DFT results

r2SCAN+rVV10 gives an O atom (in MoO2; bonded to Mo, and to Zn of the surface; one of 2 alike) of the adsorbed product of the step MoO2Cl* → MoO2* + Cl* (earlier: MoO2Cl2 dissociates at its bond to Cl) on clean wurtzite ZnO(10-10) (adsorbed at an areal density of 0.75/nm²) (remark: the product may have lower forms) an interatomic distance between bonded O and Mo atoms of 1.78 Å, an adsorbate–surface O–Zn bond length of 1.95 Å and a height h above the top non-H atom of the adsorbate-free slab of 1.6 Å.

r2SCAN+rVV10 predicts that an O atom (in ClMoO2; bonded to Mo, and to Ti of the surface) of the adsorbed product of the step MoO2Cl2 → MoO2Cl* + Cl* on bare rutile TiO2(110) (coverage 0.87 per nm²) (remark: the product may have lower forms) has an interatomic distance between bonded O and Mo atoms of 1.82 Å, an adsorbate–surface O–Ti bond length of 1.95 Å and a height h above the top non-H atom of the adsorbate-free slab of 0.7 Å.

r2SCAN+rVV10 predicts that an O atom (bonded to Mo) of intact adsorbed MoO2Cl2 on clean m-HfO2(001) (adsorbed at an areal density of 0.95/nm²) (remark: the surface is metastable, as it has a lower form; partly dissociated, with a bond stretched by over 18%; at best metastable, as a reacted form is lower; a bond of the surface opens) has an interatomic distance between bonded O and Mo atoms of 1.67 Å and a height h above the top non-H atom of the adsorbate-free slab of 2.6 Å.

r2SCAN+rVV10 gives an O atom (in ClMoO2; bonded to Mo, and to Al of the surface) of reacted MoO2Cl2 (split into ClMoO2 (on Al and N) and Cl (on Al)) on clean (10-10) surface of AlN (adsorbed at an areal density of 1.08/nm²) (remark: other products may be lower) an interatomic distance between bonded O and Mo atoms of 1.84 Å, an adsorbate–surface O–Al bond length of 1.75 Å and a height h above the top non-H atom of the adsorbate-free slab of 1.7 Å.

r2SCAN+rVV10 gives an O atom (in MoO2; bonded to Mo; one of 2 alike) of the adsorbed product of the step O-H* + O-MoO2Cl* → (O)2MoO2* + HCl (earlier: MoO2Cl2 binds at O-H and loses Cl as HCl) on Si(100)-(2×1), with one OH and one H on each dimer, and every OH on the same side of the row (coverage 0.85 per nm²) (remark: the product may have lower forms) an interatomic distance between bonded O and Mo atoms of 1.68 Å and a height h above the top non-H atom of the adsorbate-free slab of 2.2 Å.

r2SCAN+rVV10 predicts that an O atom (in ClMoO2; bonded to Mo, and to La of the surface; accepting an H bond from O) of the adsorbed product of the step O-H* + MoO2Cl2 → O-MoO2Cl* + HCl on hydroxylated hexagonal La2O3(0001), with 10.0 OH per nm² (coverage 0.83 per nm²) (remark: one of several forms of this termination; the surface is metastable, as it has a lower form; the product may have lower forms) has an interatomic distance between bonded O and Mo atoms of 1.75 Å, an adsorbate–surface O–La bond length of 2.70 Å, a d(H···A) of the H-bond accepted from O of 2.12 Å and a height h above the top non-H atom of the adsorbate-free slab of 0.9 Å.

r2SCAN+rVV10 predicts that a surface O atom (bonded to Mo of the adsorbate; 2.0 Å above the adsorbate-free surface's top heavy atom) beside reacted MoF6 (split into F5MoO (with O from the slab, with no bond to the surface) and F (on Al)) on amorphous Al2O3 with 7.2 OH per nm² (coverage 0.90 per nm²) (remark: one small patch, and a learned potential made the glass; the surface is metastable, as it has a lower form; includes a rearrangement of the slab; other products may be lower) has a bond length between surface O and adsorbate Mo of 1.66 Å.

r2SCAN+rVV10 gives an O atom (in Cl2H2MoNO; bonded to Mo) of the adsorbed product of the step O-MoOCl3* + NH3 → O-MoOCl2(NH2)* + HCl (earlier: MoOCl4 binds at O-H and loses Cl as HCl) on SiO2(101) (α-cristobalite, single SiOH: 4.9 nm⁻²) (adsorbed at an areal density of 0.61/nm²) (remark: the product may have lower forms) an interatomic distance between bonded O and Mo atoms of 1.65 Å and a height h above the top non-H atom of the adsorbate-free slab of 2.8 Å.

r2SCAN+rVV10 gives an O atom (bonded to Mo, and to Ti of the surface) of intact adsorbed MoO2Cl2 on bare, unpassivated (001) surface of the C54 polymorph of TiSi2 (adsorbed at an areal density of 0.64/nm²) (remark: the thin slab distorts; the surface is metastable, as it has a lower form; partly dissociated, with a bond stretched by over 18%; at best metastable, as a reacted form is lower) an interatomic distance between bonded O and Mo atoms of 1.86 Å, an adsorbate–surface O–Ti bond length of 1.87 Å and a height h above the top non-H atom of the adsorbate-free slab of 2.0 Å.

r2SCAN+rVV10 gives an O atom (in MoO2; bonded to Mo) of the adsorbed product of the step MoO2Cl* → MoO2* + Cl* (earlier: MoO2Cl2 dissociates at its bond to Cl) on clean (111) surface of copper (adsorbed at an areal density of 1.14/nm²) (remark: the product may have lower forms) an interatomic distance between bonded O and Mo atoms of 1.69 Å and a height h above the top non-H atom of the adsorbate-free slab of 3.4 Å.

r2SCAN+rVV10 gives an O atom (in ClMoO2; bonded to Mo; accepting an H bond from S; one of 2 alike) of the adsorbed product of the step S-H* + MoO2Cl2 → S-MoO2Cl* + HCl on zinc-blende ZnS(110), with one H2S for each top Zn, a third of them split into SH and H (adsorbed at an areal density of 0.82/nm²) (remark: the surface is metastable, as it has a lower form; the product may have lower forms) an interatomic distance between bonded O and Mo atoms of 1.71 Å, a d(H···A) of the H-bond accepted from S of 2.13 Å and a height h above the top non-H atom of the adsorbate-free slab of 1.1 Å.

r2SCAN+rVV10 predicts that an O atom (bonded to Mo, and to Si of the surface) of intact adsorbed MoOCl4 on clean NiSi(010) slab (Miller indices referred to the Pnma cell with b shortest) (adsorbed at an areal density of 0.89/nm²) (remark: the thin slab distorts; the surface is metastable, as it has a lower form; at best metastable, as a reacted form is lower) has an interatomic distance between bonded O and Mo atoms of 1.84 Å, an adsorbate–surface O–Si bond length of 1.67 Å and a height h above the top non-H atom of the adsorbate-free slab of 1.5 Å.

r2SCAN+rVV10 predicts that an O atom (bonded to Mo, and to 2 Ru of the surface) of intact adsorbed MoO2Cl2 on Ru(0001)-p(2×2)-O (θ = 1/4, hcp sites) (adsorbed at an areal density of 0.99/nm²) (remark: at best metastable, as a reacted form is lower) has an interatomic distance between bonded O and Mo atoms of 1.91 Å, an adsorbate–surface O–Ru bond length of 2.16 Å and a height h above the top non-H atom of the adsorbate-free slab of 0.6 Å.

r2SCAN+rVV10 gives an O atom (in ClMoO2; bonded to Mo; accepting an H bond from O; one of 2 alike) of the adsorbed product of the step O-H* + MoO2Cl2 → O-MoO2Cl* + HCl on amorphous InGaZnO4 with 6.9 OH per nm² (coverage 0.86 per nm²) (remark: one small patch, and a learned potential made the glass; the surface is metastable, as it has a lower form; the product may have lower forms) an interatomic distance between bonded O and Mo atoms of 1.71 Å, a d(H···A) of the H-bond accepted from O of 1.78 Å and a height h above the top non-H atom of the adsorbate-free slab of 0.5 Å.

r2SCAN+rVV10 predicts that an O atom (in MoO2; bonded to Mo, and to Rh of the surface) of the adsorbed product of the step MoO2Cl* → MoO2* + Cl* (earlier: MoO2Cl2 dissociates at its bond to Cl) on clean (111) surface of rhodium (adsorbed at an areal density of 1.01/nm²) (remark: the product may have lower forms) has an interatomic distance between bonded O and Mo atoms of 1.79 Å, an adsorbate–surface O–Rh bond length of 2.09 Å and a height h above the top non-H atom of the adsorbate-free slab of 2.1 Å.

r2SCAN+rVV10 gives an O atom (bonded to Mo, and to Ir of the surface) of intact adsorbed MoO2Cl2 on (2×2)-O_fcc/Ir(111) at θ_O = 0.25 (adsorbed at an areal density of 0.98/nm²) (remark: a bond of the surface opens) an interatomic distance between bonded O and Mo atoms of 1.81 Å, an adsorbate–surface O–Ir bond length of 2.01 Å and a height h above the top non-H atom of the adsorbate-free slab of 0.8 Å.